r²SCAN gives the (010) face of magnesium palladium phosphide (MgPd3P) in #11 (5.9 Å film) a work function of 4.24 eV. HSE06 gives the (10-10) face of scandium ruthenium germanide (Sc6RuGe2) in #189 (12.5 Å film) a work function of 2.87 eV. vdW-DF-cx gives the (0001) face of Sc4RhNi2 intermetallic in #166 (21.6 Å film) a work function of 2.73 eV. LDA predicts that the (100) face of Rh2Pt intermetallic in #62 (10.8 Å film) has a work function of 5.11 eV. HSE06 predicts that the (100) face of MoPt4 intermetallic in #87 (6.2 Å film) has a work function of 5.23 eV. HSE06 gives the (0001) surface of TiCu3 in P63/mmc (8.3 Å film) a work function of 4.38 eV. vdW-DF3-opt1 predicts that the (11-20) face of BaNiCu2 intermetallic in #166 (8.3 Å film) has a work function of 3.08 eV. PBEsol gives the (0001) surface of MgAg3 in P63/mmc (7.1 Å film) a work function of 4.35 eV. r²SCAN gives the (11-20) surface of Pd2NiAu in R-3m (6.9 Å film) a work function of 4.76 eV. PBEsol predicts that a (11-20) film of Mn3N (about 8 Å thick, with Fe for the outermost Mn) has a work function of 4.43 eV. LDA gives the (001) surface of ZrTaO4 in P21/c (7.9 Å film) a work function of 3.73 eV. r2SCAN+D3(BJ)-ATM gives the (100) face of Ti8In intermetallic in #139 (8.9 Å film) a work function of 3.25 eV.